DFT results

- BaSrAl4Se4Te4 in C222, orthorhombic: PET-MAD-S 1.6 (machine-learned potential) incompressibility 27 GPa
- Hf4Pt3Ag in Pm: SevenNet-0 (machine-learned potential) (remark: without LO-TO splitting) top zone-centre optical mode 154 cm^-1
- La2Rh4PdBi3 in P-4m2, tetragonal: HSE06 atomic volume 21.8 A^3/atom
- CaCdPH in P63mc, +1% biaxial strain in the (0001) plane: TASK effective mass of electrons 0.46 m0
- SnGe2Si3N8 in Cc, monoclinic: r2SCAN calculated bandgap 3.30 eV
- 1T''-VTe2 in C2/m, +1.8% shear strain between [100] and [010]: rev-vdW-DF2 DOS near EF (about ±0.2 eV) 0.574 states/eV per atom, elastic strain energy 0.864 meV/atom, tangential stress 0.633 GPa
- Ti6ZnSn in P4/mmm, tetragonal, +1.5% isotropic strain within the (001) plane: r2SCAN atomic volume 17.2 A^3/atom
- ScCuAlSn in Pmmm, orthorhombic: HSE12s (remark: without LO-TO splitting) top zone-centre optical mode 309 cm^-1
- PoAsBr in P3m1, trigonal: rev-vdW-DF2 calculated bandgap 0.24 eV
- Ru4Ni5 in I4/mmm, tetragonal: LDA (remark: doubtful: it includes the strain energy of another functional's geometry) enthalpy of formation 0.13 eV/atom
- Hf5MoRu4 in P4/mmm: optB88-vdW atomic volume 17.2 A^3/atom
- Ga6PAs5 in C2, monoclinic, uniaxial [100] strain of +2%: GW (G₀W₀@PBEsol) calculated direct gap Eg,dir 1.270 eV
- Ti4GaSn in P-6m2, hexagonal: PBEsol DOS near EF (about ±0.2 eV) 1.021 states/eV per atom
- Pt5Al in P4/mmm, tetragonal: PET-OMat-S (machine-learned potential) incompressibility 221 GPa
- Ag6Pd2Sn3Sb in Pmm2: PBEsol+DMFT largest long-lived d-shell local moment in the paramagnetic state 0.015 μB, maximum equal-time d-shell moment 0.594 μB, quasiparticle mass enhancement 1.007
- LuAlB2O6 in R-3, rhombohedral: LDA effective mass of electrons 1.37 m0